DFT results

* LaOH (space group #166), (112̄0)-oriented surface, 10.0 Å slab: r²SCAN+D4+SOC conduction band minimum below the vacuum level 1.05 eV
* AgGaP₂S₆ (space group #5), two-dimensional crystal, 2-layer slab: r²SCAN conduction band minimum below the vacuum level 4.39 eV
* InSb₂S₄F, point defect Ge_Sb (5-fold site) in a sheet, 1 of 8 replaced: LDA (remark: doubtful) conduction band minimum below the vacuum level 5.24 eV
* chalcopyrite ZnSnN₂, (110)-oriented surface, 8.4 Å slab: HSE12 conduction band minimum below the vacuum level 4.46 eV
* SiSn (space group #58), (001)-oriented surface, 10.6 Å layer with hydrogen surface passivation: LAK conduction band minimum below the vacuum level 3.16 eV
* SrCuSeF (space group P4/nmm), (100) surface, 6.0 Å film: SOGGA conduction band minimum below the vacuum level 2.39 eV
* Sr₂Cu₂ZnO₂S₂ (space group #139), (100)-oriented surface, 4.0 Å slab: HSE06 conduction band minimum below the vacuum level 1.62 eV
* CsBH₄ (space group #216), (001)-oriented surface, 14.4 Å slab: r²SCAN+rVV10 conduction band minimum below the vacuum level 0.89 eV
* Mg₂NiO₃ (space group #164), (112̄0)-oriented surface, 4.5 Å slab: r²SCAN conduction band minimum below the vacuum level 2.95 eV
* ScSe₂ (space group #12), (001)-oriented surface, 20.9 Å slab: BLYP conduction band minimum below the vacuum level 4.27 eV
* In₃P₂Sb (space group #36), (110)-oriented surface, 12.7 Å slab: r²SCAN conduction band minimum below the vacuum level 3.94 eV
* Ag2AlBSe4 (space group I-4), (100) surface, 11.5 Å film: HSE06 conduction band minimum below the vacuum level 4.66 eV
* CdZn₄Se₄Te (space group #44), (010)-oriented surface, 4.1 Å slab: HSE06 conduction band minimum below the vacuum level 3.15 eV
* BaMgY2O5 (space group Immm), (100) surface, 7.5 Å film: PBEsol conduction band minimum below the vacuum level 1.54 eV
* GaAlSe₃ (space group #36), two-dimensional crystal, 2-layer slab: r²SCAN+D4 conduction band minimum below the vacuum level 3.94 eV
* Na3Tl2Br5 (space group C2/m), (100) surface, 18.9 Å film: mBEEF conduction band minimum below the vacuum level 2.86 eV
* Pt2SSe3 (space group Pm), sheet, 1 layer: LDA (remark: doubtful) conduction band minimum below the vacuum level 4.71 eV
* Ca₄PbTe₅ (space group #139), (100)-oriented surface, 9.0 Å slab: r²SCAN+rVV10 conduction band minimum below the vacuum level 3.16 eV
* BaSr₃S₄ (space group #123), (110)-oriented surface, 12.2 Å slab: HSE06 conduction band minimum below the vacuum level 1.63 eV
* YAgS₂ (space group #156), (112̄0)-oriented surface, 10.0 Å slab: LDA conduction band minimum below the vacuum level 3.28 eV
* Mg₂Nb₂O₇ (space group #12), (010)-oriented surface, 4.4 Å slab: vdW-DF-C09 conduction band minimum below the vacuum level 2.66 eV
* SrGeOSe₂ (space group #19), (100)-oriented surface, 9.3 Å slab: LDA conduction band minimum below the vacuum level 3.86 eV
* InAl₂Sb₃ (space group #44), (010)-oriented surface, 13.3 Å slab: TPSS conduction band minimum below the vacuum level 4.08 eV
* SiTe₂, point defect Sn_Si in a sheet, 1 of 8 replaced: BLYP (remark: doubtful) conduction band minimum below the vacuum level 3.66 eV
* FrAuSe (space group #63), (100)-oriented surface, 14.6 Å slab: r²SCAN+D4 conduction band minimum below the vacuum level 2.17 eV
* hexagonal CsVCl3 (space group P63/mmc), (11-20) surface, 10.8 Å film: HSEsol (remark: not the ground state) conduction band minimum below the vacuum level 2.06 eV
* LaFAt₂ (space group #160), two-dimensional crystal, 4-layer slab: LDA (remark: doubtful: the result may have an error that comes from the set-up or the analysis) conduction band minimum below the vacuum level 3.90 eV
* alpha-V₂O₅ (space group #59), (100)-oriented surface, 5.3 Å slab: SG4 conduction band minimum below the vacuum level 5.67 eV [expt.: V2O5 (Pmmn): electron affinity 6.46 eV]
* In₄GaAs₂Sb₃ (space group #44), (100)-oriented surface, 8.9 Å slab: r²SCAN conduction band minimum below the vacuum level 3.92 eV
* ScAgP2Se6, sheet: TM conduction band minimum below the vacuum level 3.99 eV
* Ag₂HgGeSe₂Te₂ (space group #42), (110)-oriented surface, 12.3 Å slab: PBEsol (remark: doubtful: the cells may differ in a second way, such as a distortion that only some of them made, so their differences needn't come from the stated change) conduction band minimum below the vacuum level 4.79 eV
* Fr₃As (space group #194), (0001)-oriented surface, 5.7 Å slab: HISS conduction band minimum below the vacuum level 1.64 eV